| crystal | space group | system | functional | remark | N(E) within ~0.4 eV of E_F [states/eV per atom] | spin polarisation of the electronic states near the Fermi level [%] | total magnetization of the cell [μB] | largest atomic spin magnetic moment [μB] |
|---|---|---|---|---|---|---|---|---|
| Ti10FeSb5 | C2 | neutral Ti monovacancy (V_Ti) (15-fold site), 32 atoms per supercell | r²SCAN+rVV10 | doubtful | 0.888 | 4.26 | 1.999 | 2.542 |